Relaxed structures from a DFT study of an ordered monolayer of the phosphonic acid C7H9O3P (R-PO(OH)2 → RPO3H* + ½ H2, R = benzyl) on bare Ta(110)

They can include metastable forms, forms that only their symmetry keeps from distorting, and reference structures, such as a clean host or a free molecule. Many lattices were held, and may come from another functional. Learned potentials proposed many of the starting structures, and made any amorphous part.

A slab (14 C, 16 H, 6 O, 2 P and 20 Ta atoms), relaxed in rev-vdW-DF2 with the first 10 atoms held:
58
Lattice="-6.6556 2.6893 0 -0.9508 -5.3786 0 0 0 36" pbc="T T F"
Ta -2.852 -4.034 1
Ta -6.656 -1.345 1
Ta -3.803 -1.345 1
Ta -0.951 -1.345 1
Ta -4.754 1.345 1
Ta -4.754 -2.689 3.329
Ta -1.902 -2.689 3.329
Ta -5.705 0 3.329
Ta -2.852 0 3.329
Ta 0 0 3.329
Ta -2.871 -4.054 5.631
Ta -6.658 -1.342 5.625
Ta -4.742 1.371 5.634
Ta -0.97 -1.355 5.67
Ta -3.784 -1.345 5.696
Ta -5.623 -0.015 7.724
Ta -0.009 0.002 7.938
Ta -1.968 -2.808 8.011
Ta -2.855 0.078 8.08
Ta -4.744 -2.674 8.196
O -1.66 -2.517 10.032
O -0.118 -0.477 10.028
O -4.763 -2.453 10.29
O -2.568 -0.145 10.35
P -1.402 -1.128 10.648
H -7.219 -2.209 10.95
H -3.845 -0.072 11.063
P -5.215 -1.692 11.533
O -4.765 -0.186 11.541
O -6.756 -1.67 11.72
H -6.493 1.11 12.273
H -1.219 -2.608 12.425
C -0.941 -1.546 12.363
H -2.583 -4.274 12.905
H -4.795 -3.571 12.855
C -4.566 -2.501 12.992
H -3.47 -2.384 12.955
C -1.305 -0.874 13.655
C -1.611 0.476 13.797
C -5.093 -2.012 14.32
H -3.948 -0.191 14.315
H -5.376 1.631 14.647
H -0.946 -2.722 14.713
C -1.243 -1.675 14.809
C -4.624 -0.826 14.887
C -2.844 -4.372 15.062
C -5.947 -2.821 15.076
H -3.114 -3.323 15.168
C -1.53 -1.151 16.065
C -4.948 -0.487 16.201
C -1.853 0.2 16.195
C -6.262 -2.488 16.393
H -4.537 0.423 16.635
H -1.491 -1.804 16.943
C -5.756 -1.323 16.967
H -5.942 2.225 16.98
H -2.078 0.626 17.176
H -5.983 -1.074 18.007

A slab (14 C, 16 H, 6 O, 2 P and 20 Ta atoms), relaxed in rev-vdW-DF2 with the first 10 atoms held:
58
Lattice="6.6556 5.3786 0 -3.8032 2.6893 0 0 0 36" pbc="T T F"
Ta -1.902 1.345 1
Ta 0.951 1.345 1
Ta 0 4.034 1
Ta 2.852 4.034 1
Ta 1.902 6.723 1
Ta 0 0 3.329
Ta -0.951 2.689 3.329
Ta 1.902 2.689 3.329
Ta 0.951 5.379 3.329
Ta 3.803 5.379 3.329
Ta 0.936 1.324 5.618
Ta 0.004 4.038 5.63
Ta 2.865 4.051 5.616
Ta 4.743 6.711 5.644
Ta 1.906 6.73 5.65
Ta 1.925 2.682 7.782
Ta -0.948 2.656 7.96
Ta 0.946 5.406 8.014
Ta 3.808 5.371 8.133
Ta 6.644 5.371 8.086
O -0.793 2.914 10.149
O 1.72 2.601 10.188
O -3.495 2.703 10.23
O 0.789 4.97 10.185
O 3.77 5.578 10.226
H 1.507 1.622 10.268
P 0.491 3.546 10.672
P 3.364 6.797 11.076
H 1.386 6.006 11.235
O 2.029 6.473 11.868
H -1.241 1.014 12.133
H -1.715 2.716 12.248
C -2.071 1.689 12.398
H 1.821 3.859 12.447
C 0.802 3.435 12.452
H 0.945 2.355 12.623
H 3.588 3.303 12.759
C 0.087 4.045 13.627
C -0.322 5.377 13.654
C 4.185 6.914 13.839
H 0.55 0.827 13.913
H 4.921 4.909 14.085
C -3.017 2.632 14.506
C 4.481 5.774 14.582
H 0.391 2.298 14.845
C 2.967 3.244 14.824
C 0.039 3.322 14.827
H 2.586 4.262 14.809
C -3.219 2.626 15.88
C 2.962 2.526 16.019
C -0.381 3.904 16.019
C 4.254 5.748 15.962
H 0.187 0.821 16.38
H 4.503 4.846 16.524
C 3.744 6.862 16.62
H 2.583 2.99 16.933
H -0.374 3.316 16.94
H 3.592 6.846 17.702

A slab (14 C, 16 H, 6 O, 2 P and 20 Ta atoms), relaxed in rev-vdW-DF2 with the first 10 atoms held:
58
Lattice="-6.6556 2.6893 0 -0.9508 -5.3786 0 0 0 36" pbc="T T F"
Ta -2.852 -4.034 1
Ta -6.656 -1.345 1
Ta -3.803 -1.345 1
Ta -0.951 -1.345 1
Ta -4.754 1.345 1
Ta -4.754 -2.689 3.329
Ta -1.902 -2.689 3.329
Ta -5.705 0 3.329
Ta -2.852 0 3.329
Ta 0 0 3.329
Ta -2.845 -4.009 5.644
Ta -6.646 -1.355 5.625
Ta -4.758 1.34 5.635
Ta -0.977 -1.352 5.689
Ta -3.796 -1.345 5.673
Ta -0.037 0.002 7.842
Ta -4.761 -2.664 7.933
Ta -5.702 -0.04 7.854
Ta -2.866 0.129 8.017
Ta -1.967 -2.825 8.156
O -6.762 1.05 9.525
O -4.833 -1.851 10.141
O -2.918 -0.194 10.143
O -2.452 -2.713 10.287
P -3.392 -1.576 10.699
H -5.498 -2.877 10.761
H -1.525 0.131 10.82
P -6.501 1.396 11.024
O -5.02 1.702 11.294
O -0.665 0.003 11.369
H -6.314 -0.818 11.771
H -1.259 -2.899 12.084
C -6.852 0.058 12.174
C -3.378 -1.27 12.495
H -4.254 -0.608 12.64
H -2.516 -0.597 12.623
H -4.541 -3.824 12.679
C -4.058 -3.491 13.592
C -3.356 -2.288 13.614
C -6.49 0.308 13.626
H -0.238 -0.253 13.674
H -6.027 -1.776 13.951
C -6.6 1.556 14.251
C -6.143 -0.796 14.417
H -3.903 0.265 14.74
C -2.749 -1.912 14.821
C -3.271 1.147 14.761
H -2.201 -0.979 14.868
C -6.414 1.684 15.629
C -5.934 -0.666 15.791
C -3.625 -3.843 15.958
C -2.858 -2.681 15.977
H -7.51 -2.717 16.092
H -5.631 -1.54 16.371
C -6.086 0.576 16.407
H -2.361 -2.348 16.893
H -2.818 0.938 16.864
H -5.937 0.682 17.485

A slab (14 C, 16 H, 6 O, 2 P and 20 Ta atoms), relaxed in rev-vdW-DF2 with the first 10 atoms held:
58
Lattice="6.6556 5.3786 0 -3.8032 2.6893 0 0 0 36" pbc="T T F"
Ta -1.902 1.345 1
Ta 0.951 1.345 1
Ta 0 4.034 1
Ta 2.852 4.034 1
Ta 1.902 6.723 1
Ta 0 0 3.329
Ta -0.951 2.689 3.329
Ta 1.902 2.689 3.329
Ta 0.951 5.379 3.329
Ta 3.803 5.379 3.329
Ta -0.012 4.016 5.635
Ta 2.839 4.021 5.615
Ta 1.918 6.743 5.609
Ta 0.956 1.347 5.672
Ta -1.888 1.358 5.651
Ta 0.97 5.349 7.723
Ta 3.768 5.357 7.926
Ta 0.003 0.017 8.028
Ta -0.951 2.715 8.131
Ta 1.923 2.697 8.167
O 3.876 5.212 10.114
O -0.225 0.177 10.163
O -1.157 2.762 10.226
O 2.093 2.554 10.256
H 2.611 5.775 10.605
P 5.203 4.986 10.864
O 1.699 6.113 10.992
P -1.231 4.035 11.091
H 0.77 4.981 11.314
O 0.159 4.312 11.758
H -2.912 2.929 12.307
H 3.878 6.12 12.425
H 0.822 1.984 12.477
C -2.296 3.808 12.544
C 4.882 5.671 12.52
H -1.097 1.161 12.602
H 1.884 5.668 13.134
H 0.332 3.69 13.815
C 4.919 4.884 13.819
C -1.822 3.685 13.994
C 1.57 6.266 13.985
C -0.517 3.616 14.489
H -0.08 0.994 14.591
C 0.943 0.909 14.934
H 4.197 6.627 14.867
C 4.535 5.596 14.967
H 2.033 4.687 15.349
C 1.641 5.698 15.257
C -0.287 3.456 15.862
H 0.737 3.383 16.222
C 4.599 5.027 16.235
C -2.636 3.424 16.295
C 1.255 6.408 16.388
C -1.33 3.35 16.773
H 0.313 0.675 16.972
H 4.285 5.616 17.101
H 1.313 5.948 17.378
H -1.127 3.212 17.838

A slab (14 C, 16 H, 6 O, 2 P and 20 Ta atoms), relaxed in rev-vdW-DF2 with the first 10 atoms held:
58
Lattice="-6.6556 2.6893 0 -0.9508 -5.3786 0 0 0 36" pbc="T T F"
Ta -2.852 -4.034 1
Ta -6.656 -1.345 1
Ta -3.803 -1.345 1
Ta -0.951 -1.345 1
Ta -4.754 1.345 1
Ta -4.754 -2.689 3.329
Ta -1.902 -2.689 3.329
Ta -5.705 0 3.329
Ta -2.852 0 3.329
Ta 0 0 3.329
Ta -2.874 -4.063 5.621
Ta -6.644 -1.331 5.647
Ta -4.748 1.361 5.649
Ta -3.8 -1.348 5.693
Ta -0.953 -1.337 5.66
Ta -1.986 -2.733 7.826
Ta -5.62 -0.001 7.845
Ta -7.55 -2.606 7.915
Ta -2.904 0.013 8.01
Ta -4.75 -2.721 8.244
O -0.586 -2.116 9.379
O -1.05 -5.173 10.192
O -2.47 -0.605 10.19
O -4.613 -2.736 10.372
P -1.008 -1.02 10.438
H -3.544 -0.517 11.181
H -6.942 -2.172 11.302
H -1.172 -2.868 11.782
P -4.844 -2.142 11.756
H -6.23 0.512 11.791
O -4.311 -0.659 11.865
C -0.639 -1.916 11.957
O -6.34 -2.088 12.164
H -3.38 1.213 12.825
H -2.99 -2.984 12.938
H -2.146 -4.781 13.013
C -4.077 -3.118 13.045
C -0.82 -1.477 13.387
C -1.094 -0.17 13.779
H -7.043 -0.784 14.096
C -0.649 -2.453 14.383
C -4.5 -2.757 14.451
H -3.35 -0.941 14.508
H -4.79 0.877 14.708
C -3.991 -1.616 15.074
C -1.227 0.163 15.13
C -4.37 1.763 15.186
H -2.419 -4.191 15.415
C -0.788 -2.127 15.731
C -1.078 -0.815 16.108
C -4.248 -1.365 16.421
C -5.577 -3.365 16.535
H -0.649 -2.906 16.486
H -3.809 -0.486 16.895
H -5.247 1.32 17.102
C -5.033 -2.245 17.163
H -1.188 -0.554 17.164
H -5.218 -2.064 18.225

A slab (14 C, 16 H, 6 O, 2 P and 20 Ta atoms), relaxed in rev-vdW-DF2 with the first 10 atoms held:
58
Lattice="-6.6556 2.6893 0 -0.9508 -5.3786 0 0 0 36" pbc="T T F"
Ta -2.852 -4.034 1
Ta -6.656 -1.345 1
Ta -3.803 -1.345 1
Ta -0.951 -1.345 1
Ta -4.754 1.345 1
Ta -4.754 -2.689 3.329
Ta -1.902 -2.689 3.329
Ta -5.705 0 3.329
Ta -2.852 0 3.329
Ta 0 0 3.329
Ta -2.874 -4.061 5.62
Ta -6.645 -1.331 5.646
Ta -3.802 -1.348 5.693
Ta -0.954 -1.337 5.66
Ta -4.749 1.362 5.65
Ta -1.988 -2.731 7.825
Ta -5.622 0.002 7.845
Ta -7.553 -2.606 7.913
Ta -2.907 0.02 8.006
Ta -4.753 -2.718 8.247
O -0.586 -2.097 9.371
O -1.061 -5.154 10.19
O -2.478 -0.594 10.18
O -4.614 -2.73 10.382
P -1.016 -1.004 10.43
H -3.554 -0.494 11.167
H -6.952 -2.149 11.297
H -1.197 -2.849 11.781
P -4.853 -2.116 11.755
H -6.248 0.518 11.784
C -0.654 -1.901 11.948
O -4.322 -0.632 11.85
O -6.351 -2.058 12.158
H -3.423 1.255 12.873
H -2.171 -4.759 12.964
H -3.011 -2.964 12.962
C -4.102 -3.074 13.069
C -0.831 -1.445 13.373
C -1.111 -0.133 13.743
H -7.043 -0.738 14.112
C -0.653 -2.404 14.384
C -4.52 -2.67 14.465
H -3.366 -0.857 14.47
H -4.82 0.979 14.773
C -4.006 -1.515 15.057
C -1.242 0.223 15.089
C -5.343 -3.504 15.226
H -2.438 -4.128 15.358
C -0.791 -2.055 15.726
C -1.086 -0.739 16.082
C -4.257 -1.227 16.397
H -0.649 -2.82 16.494
C -5.594 -3.217 16.569
H -3.814 -0.338 16.845
H -1.195 -0.462 17.134
C -5.043 -2.083 17.165
H -5.266 1.486 17.156
H -5.223 -1.871 18.222

A slab (14 C, 16 H, 6 O, 2 P and 20 Ta atoms), relaxed in rev-vdW-DF2 with the first 10 atoms held:
58
Lattice="6.6556 5.3786 0 -3.8032 2.6893 0 0 0 36" pbc="T T F"
Ta -1.902 1.345 1
Ta 0.951 1.345 1
Ta 0 4.034 1
Ta 2.852 4.034 1
Ta 1.902 6.723 1
Ta 0 0 3.329
Ta -0.951 2.689 3.329
Ta 1.902 2.689 3.329
Ta 0.951 5.379 3.329
Ta 3.803 5.379 3.329
Ta 2.862 4.029 5.62
Ta 1.873 6.696 5.59
Ta -1.908 1.361 5.664
Ta 0.959 1.369 5.662
Ta 0.012 4.028 5.671
Ta 6.573 5.328 7.748
Ta 1.967 2.766 7.907
Ta -0.902 2.714 7.998
Ta 3.815 5.302 8.032
Ta 0.945 5.422 8.108
O -2.574 2.781 9.506
O 0.63 2.524 9.807
O 3.752 5.611 10.168
O 1.207 5.426 10.398
P 0.751 1.161 10.535
H 5.192 5.955 10.65
H 3.64 3.287 10.979
P 2.571 5.176 11.07
O -0.613 0.747 11.204
O 2.785 3.653 11.403
H -0.958 4.171 11.614
H -1.646 2.582 11.826
C -1.884 3.654 11.9
H 2.718 7.134 12.347
C 2.841 6.072 12.619
H 3.926 5.911 12.76
H 0.822 3.296 13.033
H 3.901 3.209 13.233
C 1.488 1.255 13.314
C 0.97 2.48 13.744
H -1.702 1.988 13.947
C 2.149 5.833 13.941
C 0.76 5.84 14.098
C -2.142 2.933 14.265
H 4.026 5.727 14.997
C 0.642 2.664 15.085
C 2.941 5.762 15.095
H 0.238 3.617 15.405
C 0.195 5.797 15.373
H 2.915 3.102 15.469
C -2.456 3.124 15.61
C 0.822 1.652 16.026
H -2.27 2.326 16.329
C 2.376 5.734 16.37
C 0.994 5.766 16.516
H 0.568 1.823 17.075
H 3.028 5.68 17.246
H 0.534 5.744 17.508

A slab (14 C, 16 H, 6 O, 2 P and 24 Ta atoms), relaxed in rev-vdW-DF2 with the first 12 atoms held:
62
Lattice="-8.5573 0 0 -0.9508 -5.3786 0 0 0 36" pbc="T T F"
Ta -8.557 -4.034 1
Ta -5.705 -4.034 1
Ta -2.852 -4.034 1
Ta -6.656 -1.345 1
Ta -3.803 -1.345 1
Ta -0.951 -1.345 1
Ta -7.607 -2.689 3.329
Ta -4.754 -2.689 3.329
Ta -1.902 -2.689 3.329
Ta -5.705 0 3.329
Ta -2.852 0 3.329
Ta 0 0 3.329
Ta -8.569 -4.051 5.643
Ta -2.845 -4.019 5.643
Ta -3.815 -1.362 5.644
Ta -6.648 -1.329 5.643
Ta -5.707 -4.033 5.667
Ta -0.952 -1.344 5.667
Ta -7.613 -2.691 7.736
Ta -2.857 -0.002 7.736
Ta -4.762 -2.693 8.094
Ta -1.912 -2.699 8.116
Ta -5.714 -0.007 8.117
Ta -0.006 -0.003 8.095
O -6.832 -5.24 10.213
O -4.652 -2.847 10.238
O -2.078 -2.552 10.213
O -8.454 -0.159 10.238
H -2.318 -4.962 10.971
P -3.313 -3.01 11.006
H -6.12 -2.272 10.972
P -7.115 -0.321 11.007
O -3.097 -4.526 11.441
O -6.898 -1.836 11.443
H -8.347 -3.679 12.066
H -3.592 -0.99 12.065
H -5.581 -4.513 12.265
H -0.827 -1.823 12.266
C -8.294 -4.701 12.486
C -3.54 -2.012 12.485
H -9.299 -4.931 12.878
H -4.545 -2.241 12.877
C -5.902 -4.615 13.305
C -1.148 -1.925 13.305
C -7.266 -4.757 13.583
C -2.513 -2.069 13.582
H -3.9 -4.552 14.099
H -7.704 -1.861 14.1
C -4.964 -4.622 14.336
C -8.768 -1.932 14.337
C -7.673 -4.874 14.918
C -2.92 -2.185 14.917
H -8.736 -4.952 15.149
H -3.984 -2.264 15.148
C -5.378 -4.734 15.665
C -0.626 -2.044 15.666
C -6.737 -4.858 15.954
C -1.984 -2.169 15.954
H -4.637 -4.737 16.469
H -8.442 -2.046 16.47
H -7.075 -4.939 16.99
H -2.323 -2.25 16.99

A slab (14 C, 16 H, 6 O, 2 P and 24 Ta atoms), relaxed in rev-vdW-DF2 with the first 12 atoms held:
62
Lattice="5.7048 8.0679 0 -3.8032 2.6893 0 0 0 36" pbc="T T F"
Ta -1.902 1.345 1
Ta 0.951 1.345 1
Ta 0 4.034 1
Ta 2.852 4.034 1
Ta 1.902 6.723 1
Ta 4.754 6.723 1
Ta 0 0 3.329
Ta -0.951 2.689 3.329
Ta 1.902 2.689 3.329
Ta 0.951 5.379 3.329
Ta 3.803 5.379 3.329
Ta 2.852 8.068 3.329
Ta -2.851 4.029 5.636
Ta 0.017 4.043 5.631
Ta -0.957 6.71 5.647
Ta 3.795 9.398 5.63
Ta 1.897 6.726 5.656
Ta 4.756 6.742 5.654
Ta -0.916 2.654 7.742
Ta 3.763 5.423 7.799
Ta -1.914 5.319 8.048
Ta 2.857 8.095 8.013
Ta -0.001 0.025 8.137
Ta 0.971 5.338 8.071
O -1.72 5.18 10.191
O 0.842 5.494 10.19
O 2.529 8.004 10.212
O 1.763 10.45 10.246
O 3.866 5.782 10.397
H 3.17 6.52 10.449
H 0.672 3.003 10.793
P 1.536 9.031 10.776
P -0.382 4.932 10.929
O -0.162 3.398 11.217
H -1.69 1.779 11.803
H -0.595 6.806 12.294
C -0.644 5.728 12.528
C 1.464 9.025 12.583
H -1.697 5.529 12.785
H 4.594 7.18 12.829
C -1.76 1.488 12.854
H 2.053 6.196 12.866
H 0.919 8.108 12.858
H 0.324 1.874 13.205
C 2.733 9.116 13.393
C -0.614 1.541 13.652
C 0.237 5.357 13.688
C 1.594 5.703 13.729
C 2.689 8.745 14.746
H -1.375 4.418 14.77
C -0.32 4.702 14.794
C 2.362 5.432 14.862
H 3.412 5.729 14.888
C -0.662 1.159 14.991
H 1.749 8.396 15.181
C 3.833 8.799 15.541
H 0.242 1.187 15.606
C 0.447 4.424 15.925
C 1.792 4.798 15.967
H 3.779 8.493 16.589
H -0.01 3.916 16.778
H 2.399 4.586 16.85

A slab (14 C, 16 H, 6 O, 2 P and 24 Ta atoms), relaxed in rev-vdW-DF2 with the first 12 atoms held:
62
Lattice="5.7048 8.0679 0 -3.8032 2.6893 0 0 0 36" pbc="T T F"
Ta -1.902 1.345 1
Ta 0.951 1.345 1
Ta 0 4.034 1
Ta 2.852 4.034 1
Ta 1.902 6.723 1
Ta 4.754 6.723 1
Ta 0 0 3.329
Ta -0.951 2.689 3.329
Ta 1.902 2.689 3.329
Ta 0.951 5.379 3.329
Ta 3.803 5.379 3.329
Ta 2.852 8.068 3.329
Ta -2.851 4.03 5.636
Ta 0.019 4.046 5.631
Ta -0.957 6.712 5.648
Ta 3.793 9.397 5.629
Ta 1.895 6.727 5.657
Ta 4.754 6.741 5.654
Ta -0.914 2.653 7.738
Ta 3.76 5.424 7.807
Ta -1.916 5.322 8.045
Ta 2.858 8.096 8.01
Ta -0.005 0.026 8.133
Ta 0.968 5.337 8.075
O -1.727 5.154 10.184
O 0.831 5.488 10.196
O 2.531 8.009 10.213
O 1.767 10.456 10.242
O 3.869 5.785 10.384
H 3.172 6.52 10.441
H 0.665 2.985 10.787
P 1.537 9.037 10.773
P -0.392 4.915 10.93
O -0.162 3.382 11.223
H -1.699 1.782 11.845
H -0.685 6.78 12.298
C -0.679 5.701 12.529
C 1.44 9.037 12.578
H -1.719 5.448 12.79
H 2.019 6.184 12.793
H 4.55 7.183 12.806
H 0.903 8.111 12.843
C -1.794 1.517 12.9
H 0.276 1.935 13.303
C 2.687 9.152 13.418
C -0.671 1.6 13.729
C 0.224 5.376 13.686
C 1.58 5.728 13.686
H -1.364 4.479 14.84
C -0.309 4.767 14.83
C 2.37 5.507 14.814
H 3.417 5.811 14.806
C 2.609 8.817 14.779
C -0.754 1.257 15.077
H 1.661 8.47 15.198
C 3.729 8.902 15.604
H 0.131 1.314 15.716
C 0.482 4.539 15.956
C 1.825 4.918 15.956
H 3.648 8.621 16.658
H 0.043 4.065 16.838
H 2.45 4.747 16.835

A slab (14 C, 16 H, 6 O, 2 P and 24 Ta atoms), relaxed in rev-vdW-DF2 with the first 12 atoms held:
62
Lattice="5.7048 8.0679 0 -3.8032 2.6893 0 0 0 36" pbc="T T F"
Ta -1.902 1.345 1
Ta 0.951 1.345 1
Ta 0 4.034 1
Ta 2.852 4.034 1
Ta 1.902 6.723 1
Ta 4.754 6.723 1
Ta 0 0 3.329
Ta -0.951 2.689 3.329
Ta 1.902 2.689 3.329
Ta 0.951 5.379 3.329
Ta 3.803 5.379 3.329
Ta 2.852 8.068 3.329
Ta -1.896 1.363 5.634
Ta 2.877 4.076 5.611
Ta 1.886 6.724 5.64
Ta 4.74 6.707 5.607
Ta -2.858 4.019 5.689
Ta 0.002 4.035 5.692
Ta 1.966 2.783 7.781
Ta 2.855 8.047 7.776
Ta 1.867 10.643 7.926
Ta -1.004 2.667 8.009
Ta 3.822 5.422 8.112
Ta 0.902 5.468 8.111
O 0.622 2.642 9.57
O -2.562 2.867 9.797
O 1.047 5.277 10.305
O 3.614 5.489 10.267
P 1.069 1.52 10.549
H -0.57 4.809 10.774
H 1.332 7.694 10.913
P 2.312 5.755 11.058
H -1.09 1.059 11.306
O -1.407 4.615 11.308
O 2.131 7.296 11.386
C -0.193 1.446 11.83
H 2.128 9.539 11.93
H -0.41 2.493 12.098
H 2.467 3.845 12.407
C 2.607 4.915 12.638
H -0.115 7.739 12.811
C 2.2 9.996 12.919
C 0.138 0.623 13.043
H -0.074 4.558 13.233
C 1.856 5.295 13.887
H 2.584 8.132 13.919
C 2.46 9.209 14.038
C 0.494 5.009 14.051
C 0.245 1.212 14.307
H 0.106 2.292 14.418
H 3.627 6.067 14.856
C 2.557 5.861 14.961
C -0.153 5.292 15.256
C 2.557 9.799 15.302
C -3.302 3.112 15.433
H -1.217 5.069 15.359
C 1.913 6.137 16.169
H 2.758 9.18 16.179
C 0.555 5.855 16.32
H 0.572 0.893 16.418
H 2.482 6.567 16.998
H 0.046 6.075 17.261

A slab (14 C, 16 H, 6 O, 2 P and 24 Ta atoms), relaxed in rev-vdW-DF2 with the first 12 atoms held:
62
Lattice="-8.5573 0 0 -0.9508 -5.3786 0 0 0 36" pbc="T T F"
Ta -8.557 -4.034 1
Ta -5.705 -4.034 1
Ta -2.852 -4.034 1
Ta -6.656 -1.345 1
Ta -3.803 -1.345 1
Ta -0.951 -1.345 1
Ta -7.607 -2.689 3.329
Ta -4.754 -2.689 3.329
Ta -1.902 -2.689 3.329
Ta -5.705 0 3.329
Ta -2.852 0 3.329
Ta 0 0 3.329
Ta -5.697 -4.022 5.639
Ta -2.864 -4.048 5.639
Ta -6.669 -1.36 5.646
Ta -0.942 -1.333 5.645
Ta -8.559 -4.035 5.659
Ta -3.804 -1.344 5.668
Ta -1.928 -2.694 7.739
Ta -5.693 -0.003 7.738
Ta -3.796 -5.375 8.096
Ta -7.632 -2.705 8.069
Ta -4.777 -2.703 8.126
Ta -8.554 -0.003 8.113
O -3.97 -5.32 10.24
O -4.676 -2.824 10.228
O -7.81 -2.667 10.224
O -8.334 -0.138 10.209
H -6.882 -3.918 10.864
P -4.71 -4.169 10.972
P -8.378 -1.453 11.003
H -1.99 -1.128 10.965
O -6.219 -4.582 11.242
O -1.33 -1.722 11.445
H -6.381 -1.067 12.141
H -9.048 -4.103 12.23
H -2.968 -3.412 12.312
C -7.385 -1.355 12.509
C -3.855 -4.021 12.554
H -3.473 -5.035 12.776
H -7.302 -2.378 12.911
C -9.147 -4.454 13.261
C -7.885 -0.405 13.568
C -4.564 -3.491 13.773
H -5.973 -5.126 13.891
H -3.327 -1.728 13.939
H -1.308 -2.566 13.987
C -1.07 -3.596 14.249
C -5.584 -4.233 14.384
C -4.106 -2.332 14.413
C -8.049 -0.845 14.888
H -7.789 -1.872 15.143
C -1.257 -4.046 15.556
C -6.082 -3.867 15.634
C -4.59 -1.971 15.672
C -9.494 -5.367 15.875
H -6.872 -4.465 16.093
H -4.195 -1.081 16.166
H -1.654 -3.37 16.318
C -5.566 -2.749 16.295
H -0.117 -0.357 16.896
H -5.938 -2.475 17.286

A slab (14 C, 16 H, 6 O, 2 P and 28 Ta atoms), relaxed in rev-vdW-DF2 with the first 14 atoms held:
66
Lattice="8.5572 8.0679 0 -3.8032 2.6893 0 0 0 36" pbc="T T F"
Ta -1.902 1.345 1
Ta 0.951 1.345 1
Ta 0 4.034 1
Ta 2.852 4.034 1
Ta 1.902 6.723 1
Ta 4.754 6.723 1
Ta 3.803 9.412 1
Ta 0 0 3.329
Ta -0.951 2.689 3.329
Ta 1.902 2.689 3.329
Ta 0.951 5.379 3.329
Ta 3.803 5.379 3.329
Ta 2.852 8.068 3.329
Ta 5.705 8.068 3.329
Ta -1.895 1.363 5.632
Ta -0.026 4.01 5.625
Ta 3.811 9.414 5.591
Ta 0.94 1.357 5.655
Ta 2.85 4.026 5.705
Ta 1.91 6.723 5.702
Ta 4.743 6.708 5.662
Ta 0.836 5.308 7.823
Ta 5.778 8.059 7.811
Ta 4.754 10.74 7.828
Ta 2.947 8.135 7.926
Ta 3.83 5.414 8.023
Ta -0.989 2.662 8.103
Ta 1.789 2.694 8.123
O 0.573 6.605 9.685
O 3.119 6.801 9.715
O -0.928 2.579 10.277
O 1.632 2.861 10.335
P 1.846 6.585 10.58
H -2.36 3.03 10.858
H 1.932 4.359 10.87
P 0.383 2.26 11.032
O 0.564 0.705 11.216
H 4.111 9.091 11.211
H 5.399 6.123 11.312
O 1.954 5.242 11.386
C 1.766 7.86 11.845
C 4.164 8.564 12.17
H 4.679 4.965 12.464
H 6.235 9.056 12.483
H 0.133 4.034 12.592
C 0.156 2.936 12.693
C 3.037 7.889 12.658
C 5.357 8.552 12.894
H -0.861 2.627 12.992
H 2.403 4.244 13.555
C 1.156 2.489 13.727
C 3.122 7.215 13.884
H 0.123 0.632 14.131
C 2.256 3.288 14.067
C 5.437 7.884 14.119
H 2.246 6.685 14.269
C 0.971 1.271 14.398
C 4.313 7.218 14.614
H 6.377 7.864 14.678
C -0.661 5.573 15.069
H 0.184 6.213 15.334
C -1.945 3.556 15.397
H 4.366 6.69 15.57
C -0.855 4.362 15.737
H -2.104 2.603 15.909
H -0.157 4.043 16.514

A slab (14 C, 16 H, 6 O, 2 P and 28 Ta atoms), relaxed in rev-vdW-DF2 with the first 14 atoms held:
66
Lattice="8.5572 8.0679 0 -3.8032 2.6893 0 0 0 36" pbc="T T F"
Ta -1.902 1.345 1
Ta 0.951 1.345 1
Ta 0 4.034 1
Ta 2.852 4.034 1
Ta 1.902 6.723 1
Ta 4.754 6.723 1
Ta 3.803 9.412 1
Ta 0 0 3.329
Ta -0.951 2.689 3.329
Ta 1.902 2.689 3.329
Ta 0.951 5.379 3.329
Ta 3.803 5.379 3.329
Ta 2.852 8.068 3.329
Ta 5.705 8.068 3.329
Ta 0.95 1.362 5.63
Ta 2.843 4.025 5.638
Ta 4.773 6.731 5.649
Ta 6.656 9.403 5.635
Ta -0.004 4.044 5.671
Ta 1.912 6.729 5.664
Ta 3.797 9.391 5.654
Ta 3.822 5.362 7.748
Ta 8.543 8.058 7.769
Ta -0.966 2.682 7.863
Ta 1.868 2.716 8.027
Ta 0.95 5.4 8.134
Ta 2.865 8.037 8.13
Ta 5.767 8.076 8.109
O 1.901 2.546 10.2
O 0.685 5.294 10.235
O 3.079 7.825 10.236
O 5.655 8.126 10.248
H 0.299 2.737 10.649
O -0.638 3.117 10.671
P -0.602 4.714 10.833
H 7.13 7.559 10.956
P 4.316 8.299 11.007
O 4.101 9.815 11.436
H -2.813 3.46 12.14
H 4.611 6.299 12.204
C 4.569 7.354 12.53
C -0.587 5.105 12.596
H 3.606 3.448 12.656
H 5.584 7.614 12.878
C 0.895 1.418 13.016
H 0.193 4.457 13.042
H 2.409 5.811 13.138
C 1.925 2.297 13.375
H 7.476 8.76 13.446
C 3.57 7.561 13.631
C -0.281 1.361 13.769
C 2.518 6.658 13.823
H 4.525 9.352 14.37
C 1.758 3.088 14.525
C 3.701 8.645 14.51
H 2.543 3.792 14.813
C -0.435 2.145 14.913
C 1.631 6.824 14.889
H 0.842 6.087 15.053
C 0.598 3.004 15.296
H -1.361 2.104 15.493
C 2.797 8.829 15.556
C 1.76 7.913 15.753
H 0.492 3.628 16.187
H 6.711 6.995 16.227
H 4.86 5.358 16.578
